When the Mg_Zr–Cl_O center in m-zirconia (most favourable atomic arrangement for each defect charge) is calculated with HSE06 (remark: the supercell may bias an open shell's anisotropy; unreliable, as a carrier is only weakly bound; it may have changed its form; not checked against measurements), the thermodynamic transition level ε(-1/-2) relative to the valence band maximum under -2% biaxial strain in the (001) plane is 5.423 eV.